Simulation summary

formula & case & method & remark & conduction band minimum below the vacuum level [eV] \\
\hline
H2Al2SO3 & neutral vacant O site (Va_O) (site 3 of 3) in a sheet, supercell size: 32 atoms & HSE06@PBE & doubtful & 0.8 \\